Computed values

low-density amorphous InGaZnO₄ (5.53 g/cm³), In atom (bonded to 5 O at 2.07 to 2.39 Å), quenched, defect-free, sample ID 5; r2SCAN (remark: such values missed their lab check, which had only other elements; a learned potential made the glass; the sign means little, as η is near 1); nuclear quadrupole interaction constant C_Q(¹¹⁵In): 190 MHz; ηQ: 0.96
SiH₃SiH₂* dissociation into SiH₃* and SiH₂* on the Co/Si-terminated CoSi₂(110) surface; harmonic transition-state theory on r²SCAN+rVV10//rev-vdW-DF2 (remark: the same calculation in rev-vdW-DF2 missed its lab check on barriers; a bond is so stretched that an adsorbate may be little more than its pieces; the barrier may be far too high, as the path may not begin at the reactant's lowest pose; an earlier saddle may be higher); log10 kf(200 °C) in s⁻¹: 6.7; log10 kf(300 °C) in s⁻¹: 7.7; log10 kf(400 °C) in s⁻¹: 8.5